1. Au2(SeO3)2(SeO4) (Cmc21), Au-site vacancy: r2SCAN+rVV10 with HSE06 band edges transition level above valence band (+1/-1) 1.90 eV, transition level below conduction band (+1/-1) 0.77 eV
2. alpha-PbO (P4/nmm), Li in an interstitial position: r2SCAN+rVV10 with HSE06 band edges transition level above valence band (+1/0) 1.87 eV, transition level below conduction band (+1/0) 0.02 eV
3. HfxMo1−xS2 (x = 0.619) (P-3m1), randomly substituted solid solution: r2SCAN+rVV10 volume 20.9 Å³/atom
4. Ni0.875Zn0.125O (Fm-3m), random alloy: r2SCAN+U mixing energy 2.8 meV/atom, interaction parameter 0.051 eV per shared site, net spin moment 0.00 μB/atom, density 6.80 g/cm³, volume above Vegard's law 0.0 %
5. ZnRh2Se4 (Fd-3m), Al-for-Zn substitution: r2SCAN with HSE06 band edges zero phonon line (hole capture at charge 0) 1.11 eV, relaxation energy (hole capture at charge 0) 0.04 eV, emission peak if radiative (hole capture at charge 0) 1.07 eV, emission width at 300 K (hole capture at charge 0) 0.11 eV
6. diamond cubic Si (Fd-3m), complex formed by substitutional As and Cl in an interstitial position: HSE06 (remark: shallow levels aren't counted) highest stable charge 2 e, lowest stable charge 0 e
7. HfO2 (Pca21), Sr on Hf's site: PBE0 (remark: the host may rearrange around Sr_Hf(+2); the host may rearrange around Sr_Hf(+1)) transition level above valence band (+2/+1) 0.94 eV
8. Ba5Ru2O9(O2) (C2/c), (001) slab, a half layer of O termination above Ba and O, from the bulk band edges: r2SCAN ionization potential 3.00 eV
9. Cu2WO4 (P-1), H in an interstitial position, in the growth environment that most promotes this defect: r2SCAN with HSE06 band edges formation energy with Fermi level at valence band top (charge +1) 0.10 eV, formation energy with Fermi level at valence band top (charge 0) 1.53 eV, formation energy with Fermi level at valence band top (charge -1) 3.14 eV
10. (110) A15 V3Ga surface (Pm-3n), a half layer of Ga termination above 2 V: r2SCAN tensile surface stress averaged over directions 2.2 N/m
11. CaGeO3 wollastonite (P-1), O vacancy, site 2i at 0.26 0.32 0.27, in the growth that favours it most: r2SCAN with HSE06 band edges (remark: further charges may be stable) formation energy with Fermi level at valence band top (charge +2) -2.54 eV, formation energy with Fermi level at valence band top (charge +1) -0.91 eV, formation energy with Fermi level at valence band top (charge 0) 0.45 eV
12. Sr3Ta2O8 (C2/c), (001) surface, ending in half a plane of Sr over O: r2SCAN surface energy 0.78 J/m2
13. Ge(Se1−xSx)2 (x = 0.896) (Fdd2), randomly substituted solid solution: HSE06 theoretical band gap with spin-orbit coupling 3.16 eV
14. ordered Hf0.5Zr0.5O2 (Pc), complex formed by a La-for-Zr substitution and a Ti-for-Hf substitution, alloy with ordered site occupancy: r2SCAN binding energy (positive if they attract) (La_Zr(0) + Ti_Hf(0) → La_Zr–Ti_Hf(0)) 0.36 eV, binding energy (positive if they attract) (La_Zr(-1) + Ti_Hf(0) → La_Zr–Ti_Hf(-1)) 0.23 eV, binding energy (positive if they attract) (La_Zr(-1) + Ti_Hf(-1) → La_Zr–Ti_Hf(-2)) 0.06 eV, binding energy (positive if they attract) (La_Zr(-1) + Ti_Hf(-2) → La_Zr–Ti_Hf(-3)) -0.13 eV
15. Sc2S3 (C2/m), Mg-for-Sc substitution, Wyckoff 2d, x = 0, y = 0.5, z = 0.5: HSE06 (remark: further charges may be stable) transition level above valence band (+1/-1) 0.11 eV, transition level below conduction band (+1/-1) 1.81 eV
16. alpha-Al2O3 (R-3c), Mg on Al's site: r2SCAN with HSE06 band edges (remark: further charges may be stable) unpaired electrons (charge 0) 1, unpaired electrons (charge -1) 0.00